Crystal & Space group & Case & Method & Remark & Result \\
\hline
free pair of neutral boron and krypton atoms & - & putative electronic ground state & scalar-relativistic r2SCAN & - & highest occupied orbital energy (2.6 Å apart) -4.19 eV; highest occupied orbital energy (2.8 Å apart) -4.32 eV; highest occupied orbital energy (3 Å apart) -4.41 eV \\
elementary step Mo(NH2)F* + H* → Mo(NH2)* + HF* on β-Mo2N(001) with mixed Mo/N termination & - & - & rev-vdW-DF2 & this method missed its lab check; the saddle is only one stage's, and another may be higher; DFT didn't follow the whole path & activation barrier from the separately adsorbed reactants 2.28 eV \\
hydrogenated amorphous silicon carbide (SiC:H) with 42% H (modelled as Si40C44H60) & - & reaction Si-Si + H2O → Si-OH + H-Si of one molecule with one Si-Si bond, at one 2.4 Å bond picked as typical, with the attacked Si bonded to 1 H, 1 C and 2 Si, and the leaving Si to 3 C and 1 Si at angles of 89°, 111° and 119° to the bond & transition-state theory on r2SCAN+rVV10 & not checked against measurements; the glass is a bond-switching model; no tunnelling or back reaction & log10 of the prefactor in s⁻¹ (including the zero-point term, 25 °C) 12.8; log10 of the rate constant in s⁻¹ (once the molecule is beside the bond, 400 °C) -12.2; log10 of the rate per bond in s⁻¹ (in equilibrium with the gas at 1 bar, 400 °C) -15.5; log10 of the prefactor in s⁻¹ (including the zero-point term, 400 °C) 12.0; log10 of the rate constant in s⁻¹ (once the molecule is beside the bond, 900 °C) -2.2; log10 of the rate per bond in s⁻¹ (in equilibrium with the gas at 1 bar, 900 °C) -6.8 \\
hydroxylated α-cristobalite SiO2(101) (single silanols, 4.9 OH/nm²) & - & band of the O-H stretch of hydrogen-bonded OH bonded to Si (the lower in wavenumber of 2 such; one mode per cell) at the reacting site after the step O-H* + Mo(NtBu)2(NMe2)2 → O-Mo(NtBu)2(NMe2)* + HNMe2, simulation cell of 1.6 nm² & GGA-PBEsol & not checked against measurements; the product may have lower forms & infrared intensity (per cell, field normal to the surface) 580 km/mol \\
unsupported 8-cation-layer Hf0.5Zr0.5O2 (-101) slab cleaved from the monoclinic P21/c phase & - & alternating Hf and Zr planes, +3% biaxial strain, clean surfaces & HSE06 on r2SCAN+rVV10 geometries & not checked against measurements; the k-mesh can miss a band edge & ionisation energy (mean of both faces) 7.21 eV; electron affinity (mean of both faces) 1.60 eV; calculated band gap (counting any surface states) 5.61 eV \\
low-density amorphous structure of InGaZnO4 at 5.24 grams per cubic centimetre & - & Zn atom (neighbours O at 1.86, 1.94, 2.14 and 2.17 Å; H at 1.76 Å; nearest metal Zn at 2.87 Å; 1.76 Å from the defect) at interstitial H (charge 0; as H on metal; nearest metals Zn at 1.8 Å, Ga at 3.1 Å, Zn at 3.2 Å, In at 3.2 Å and In at 3.3 Å) & r²SCAN & a learned potential made the glass; the isotropic part lacks core polarization; this form is never the stable one in HSE06 & isotropic ⁶⁷Zn hyperfine coupling -91.0 MHz; principal ⁶⁷Zn hyperfine value (smallest in size) -71.0 MHz; principal ⁶⁷Zn hyperfine value (middle in size) -91.0 MHz; principal ⁶⁷Zn hyperfine value (largest in size) -111 MHz \\
gas-phase reaction Ru(thd)2(CO)2 + H2 → RuH(thd)(CO)2 + Hthd & - & thd: 2,2,6,6-tetramethyl-3,5-heptanedionato & PBE0-D3(BJ) & not checked against measurements; oxidative addition wasn't searched & activation enthalpy at 298 K (one step, from separated reactants) 148.5 kJ/mol; activation entropy at 298 K and 1 bar (one step, from separated reactants) -104 J/(mol K) \\
amorphous TiO2 with 4.1 OH/nm² & - & reaction O-H* + MoCl5 → O-MoCl4* + HCl at a full inhibitor layer of aniline (bound by aniline + OH* → C6H6N* + H2O; 2.7 per nm²), less one molecule per cell,, lateral cell area 1.46 nm², under 10 Pa of gas & transition-state theory on rev-vdW-DF2//r2SCAN+rVV10 & not checked against measurements; from a constrained structure, not a true saddle; its electronic state is in doubt; one patch of a glass that a learned potential made; the products lie above the transition state; with estimated vibrations & log10 of the net rate per site in s⁻¹, ignoring competing reactions (250 °C) 3.9; log10 of the net rate per site in s⁻¹, ignoring competing reactions (400 °C) 3.4; log10 of the net rate per site in s⁻¹, ignoring competing reactions (550 °C) 2.7 \\
a free-standing (101) film of 3 cation layers cut from polar orthorhombic (Pca21) HfO2 & - & polar axis c, bare, faces named by its polarization as cut & one-shot HSE06 on r2SCAN+rVV10 orbitals and geometries & not checked against measurements & energy of the crystal that it was cut from relative to the bulk monoclinic (P21/c) phase 71.9 meV per cation \\
electron-impact ion-pair formation from gas-phase SiCl2(OSiH3) giving SiCl(OSiH3)⁺ and Cl⁻ & - & - & B2GP-PLYP-D3(BJ)//ωB97X-D3(BJ) & not checked against measurements & thermochemical threshold energy at 0 K 8.24 eV \\
Mo & Im-3m & randomly placed interstitial H atoms, 3.0 per 100 lattice sites & r2SCAN on PBEsol geometries & - & density of states at the Fermi level 0.51 states/(eV atom) \\
SiBCN (amorphous, 8 at% H, model formula Si28B24N54C8H10) & - & one CO molecule, site of lowest insertion energy in one supercell, nearest atom of the unperturbed glass 2.75 Å from its center, tightest contact C–Si 2.05 Å & PBE0-D3(BJ) on r2SCAN+rVV10 geometries & not checked against measurements; the glass is a bond-switching model; bonds of the glass change; for the intact gas, which may also react with the glass; counted from a lower form of the glass & solution energy (from the free gas, negative if bound) -0.58 eV \\
amorphous AlOF & - & reaction Al(OCH3)2* + F* → Al vacancy + AlF(OCH3)2(g) at a top Al atom (originally bonded to 4 F and 2 O), in a rebuilt form of the surface, 1.39 nm² cell & RPBE//r2SCAN+rVV10 & not checked against measurements; one site of one small amorphous model & desorption energy of the etch product 3.62 eV \\
*CHCNCH → *CHCNC + *H on the Al/Ir-terminated IrAl(110) facet & - & - & optB88-vdW//rev-vdW-DF2 & the same calculation in rev-vdW-DF2 missed its lab check & activation barrier from the adsorbed reactant 1.33 eV \\
Lu2Zn17 & R-3m & r2SCAN structure & HSE & - & ballistic conductance per area (across the (0001) plane) 0.388 ×10¹⁵ S/m²; ballistic conductance per area (across the (10-10) plane) 0.380 ×10¹⁵ S/m²; ballistic conductance per area (across the (11-20) plane) 0.376 ×10¹⁵ S/m²; ballistic conductance per area (across the (10-11) plane) 0.386 ×10¹⁵ S/m² \\
the asymmetric 43.2° grain boundary (5 -8 4)/(-10 -2 1) (Σ35) in fcc Ir & - & - & PBEsol + Landauer transport & the same calculation in r2SCAN missed its lab check; a form of nearly equal energy has another resistance & specific resistance 0.622 fΩ m²; mean electron reflection probability (incident from the (5 -8 4) grain) 55.0 %; mean electron reflection probability (incident from the (-10 -2 1) grain) 56.2 %; Landauer conductance per area 0.8941 ×10¹⁵ S/m² \\
sulfur interstitial at the Σ75 asymmetric grain boundary (3 -4 0)/(2 -11 10) in face-centered cubic copper, misorientation angle 52.2° & - & MLFF-screened site, rank 2 out of 62 counting from the most stable, areal solute concentration 1.04 atoms/nm² & LAK + Landauer transport & the same calculation in r2SCAN missed its lab check on pure metals' clean boundaries & specific resistance added to the clean boundary's 0.111 fΩ m²; specific resistance 0.313 fΩ m²; mean electron reflection probability 26.7 %; Landauer conductance per area 0.8546 ×10¹⁵ S/m² \\
amorphous phase of In-Ga-Zn-O with 1:1:2 cation stoichiometry & - & O atom (bonded to 1 In, 1 Ga and 1 Zn; to 2 In, 1 Ga and 1 Zn without the defect; 2.63 Å from the defect) at an O vacancy holding one H (charge -1; as H on metal; the missing O was bonded to 1 In, 1 Ga and 2 Zn; nearest metals In at 1.7 Å, In at 2.1 Å, Zn at 2.2 Å, Ga at 2.7 Å and Zn at 3.2 Å) & HSE06 on r2SCAN geometries & such values missed their lab check; a learned potential made the glass; metals trap two of the electrons, and in HSE06 such forms are almost never as stable as charge +1; includes a lasting rearrangement of the glass; the sign means little, as η is near 1 & quadrupole coupling C_Q of ¹⁷O 3.69 MHz \\
the gas-phase dissociative electron attachment e⁻ + Ta(OMe)2 → Ta(OMe) + OCH3⁻ & - & - & CCSD(T)//ωB97X-D3(BJ) & not checked against measurements; a ground state's spin is unsure; spin-contaminated & thermochemical threshold energy at 0 K 3.93 eV \\
amorphous phase of In-Ga-Zn-O with 4:2:3 cation stoichiometry & - & Zn atom (neighbours O at 1.92, 1.97, 2.10 and 2.38 Å; H at 1.78 Å; nearest metal Zn at 2.72 Å; 1.78 Å from the defect) at interstitial H (charge 0; as H on metal; nearest metals Zn at 1.8 Å, Ga at 2.6 Å, Zn at 2.8 Å, In at 2.8 Å and In at 3.1 Å) & r²SCAN & a learned potential made the glass; the structure isn't a minimum in HSE06; the isotropic part lacks core polarization; this form is never the stable one in HSE06 & isotropic ⁶⁷Zn hyperfine coupling 14.1 MHz; principal ⁶⁷Zn hyperfine value (smallest in size) 1.5 MHz; principal ⁶⁷Zn hyperfine value (middle in size) 11.3 MHz; principal ⁶⁷Zn hyperfine value (largest in size) 29.5 MHz \\
wurtzite cadmium selenide & - & In(Cd) & r2SCAN+rVV10 with HSE06 band edges & this method missed its lab check & highest stable charge 1 e; lowest stable charge 0.00 e \\
a 5-atom Al cluster on TiN(111), with a full layer of O in the places of the next N & - & lowest form found, unreacted with the surface & GGA-PBEsol & the same calculation in r2SCAN+rVV10 missed its lab check; a larger cell may hold a lower, longer shape; an idealized termination & binding energy per atom against isolated adatoms (positive if bound) -0.16 eV; energy to detach one atom as an isolated adatom -0.49 eV; energy per atom relative to the bulk metal 0.24 eV; binding energy per atom against free atoms (positive if bound) 3.57 eV; energy to split into adsorbed clusters of 3 and 2 atoms -0.23 eV \\
gas-phase transition state leading from HCl + SiH(NH2)3 to H2 + SiCl(NH2)3 & - & singlet path; second reactant: a molecular model of a hydride on nitride; surface modeled: silicon nitride & ωB97X-D3(BJ) & - & magnitude of the imaginary frequency 547 cm-1; H-Si distance (additional bond between the two reactants) 1.85 Å; H-Si Mayer bond order (additional bond between the two reactants) 0.18; total Hirshfeld charge on the first reactant's atoms -0.27 e \\
gallium antimonide-I & - & Sn(Ga), 1×10²⁰ cm⁻³ of defects in the +1 charge state, neglecting phonon-carrier scattering & r2SCAN + T-matrix and Boltzmann transport & this method missed its lab check on dopants that give free carriers; the defect's scattering is probably a little low & mean phonon-defect scattering rate from the force-constant change alone (0.5 THz) 0.0046 ns⁻¹; mean phonon-defect scattering rate from the force-constant change alone (1 THz) 0.11 ns⁻¹; mean phonon-defect scattering rate from the force-constant change alone (1.5 THz) 3.0 ns⁻¹; mean phonon-defect scattering rate from the force-constant change alone (2 THz) 7.5 ns⁻¹; mean phonon-defect scattering rate from the force-constant change alone (3 THz) 0.27 ns⁻¹ \\